Simulation summary

Cs3RbGe2Cl6Br2 (space group Amm2)
functional: rSCAN
remark: doubtful: it includes the strain energy of another functional's geometry
E_form: -1.65 eV per atom

tetragonal Na2TlNbO4 (space group I-42m, tetragonal)
functional: GGA-PBEsol
remark: without LO-TO splitting
highest-frequency Γ mode without LO–TO splitting: 779 cm⁻¹

tetragonal MgSc3Fe2(101) surface (space group P4/mmm, tetragonal), 11.9-Å-thick slab
functional: DFT-LDA
remark: doubtful: it includes the strain energy of another functional's geometry
γ_surf: 2.25 J/m2

Ga2AlAs3 (space group I-4m2), Ge substituting for As (next to 2 Al and 2 Ga), under -1.2% of biaxial strain in the (001) plane, 6.67% Ge
functional: GGA-PBEsol
computed maximum gap around the Fermi energy: 0.806 eV
computed electronic gap between occupied and empty levels: 0.000 eV

Ba4Ag2N, (010) film, thickness ≈ 12 Å, indices referred to the ordered cell
functional: r2SCAN meta-GGA
work function φ: 2.10 eV

monoclinic GdBiSO2 (space group Cm, monoclinic)
functional: r2SCAN meta-GGA
remark: doubtful: it includes the strain energy of another functional's geometry
mixing energy relative to GdBiO3 and GdBiS3 in the Cm structure: 127.8 meV per atom

CsRbHgTe (space group F-43m), neutral Te-on-Hg antisite, 32-atom cell, from the pure elements
functional: TM
remark: doubtful: it includes the strain energy of another functional's geometry
E_form: 0.67 eV

Sr3Mg2Zn7 (space group C2/m), (100) surface, 14.0 Å film
functional: HSE06 hybrid DFT
remark: doubtful: it includes the strain energy of another functional's geometry
γ_surf: 0.67 J/m2